First-principles data

crystal; space group; system; method; remark; result; experiment
CdZr2C; P63/mmc; -; SevenNet-0 (machine-learned potential); -; "shear modulus (Hill average) 37.80 GPa; Young's modulus (Hill average) 102.2 GPa; elastic constant C11 169.2 GPa; elastic constant C12 81.28 GPa; elastic constant C13 91.16 GPa; elastic constant C33 165.5 GPa"; -
Au2ScMg; Fm-3m; -; r²SCAN; -; phonon-limited resistivity at 300 K 12.7 μΩ cm; -
InSe; C2/m; -0.75% biaxial strain in the (100) plane; HSE06+D3; -; theoretical band gap 1.99 eV; unstrained InSe (phase not stated): band gap 1.32 eV (0 K)
NiAs-type MgSe; -; -; WC; -; theoretical band gap 2.36 eV; MgSe (zincblende, F-43m): band gap 4.0 eV
9R-BaSiO3; -; -4.5% uniaxial strain along [1-100]; r²SCAN; -; "lowest optical phonon at the zone centre (negative if imaginary) 101.3 cm⁻¹; mean electronic relative permittivity 3.684; long-wavelength refractive index (mean over directions) 1.919"; unstrained BaSiO3 (amorphous): refractive index 1.646 (at 589 nm)
zinc-blende GaAs; F-43m; -; RPA@r2SCAN; doubtful: it includes the strain energy of another functional's geometry; formation energy -0.44 eV/atom; formation enthalpy -71 kJ/mol (298 K)
AlPtV; F-43m; -; GGA-PBEsol; -; volume 16.5 Å³/atom; -
Al3GaN3P; Amm2; -; HSE; -; theoretical band gap 0.41 eV; -